First-principles data

crystal	space group	functional	remark	energy of formation [eV per atom]
Pd2CuSn	Pmmm	r²SCAN	-	-0.3
H2 Hf1 Se2	C2/m, no. 12	r²SCAN	doubtful: it includes the strain energy of another functional's geometry	-0.9
Mo5 V3	Im$\bar{3}$m, no. 229	HSE	doubtful: it includes the strain energy of another functional's geometry	-0.1
C$_{14}$H$_{24}$Si$_{2}$	C2/m, no. 12	rVV10	-	-0.2
S4 Se6 Zr5	P3m1, no. 156	r2SCAN+D3(BJ)	-	-1.7
AgNaZnSiTe4	I-4	SCAN+rVV10	-	-0.3
Fe1 Sn8	P$\bar{6}$2m, no. 189	PET-OMat-S (machine-learned potential)	-	0.1
Co4CuIn3	P4/mmm	r²SCAN	-	0.2
Cu1 Na6 S4	P6$_{3}$mc, no. 186	r²SCAN	-	-1.1
As2 In5 Sb3	C2, no. 5	GGA-PBEsol	-	-0.1
Mn6CoAl	P4/mmm	GGA-PBEsol	doubtful	-0.1
C$_{4}$H$_{6}$Te$_{4}$	P2$_{1}$/c, no. 14	PBEsol+D3(BJ)	doubtful: it includes the strain energy of another functional's geometry	0.2